Simulation summary

* gaseous VEt4, name: tetraethylvanadium: ωB97X-D3(BJ) V–C distance (center to ligand) 2.008 angstrom, smallest angle subtended at vanadium by two bonded carbon atoms 104 deg, widest angle at vanadium between two V–C bonds 113 deg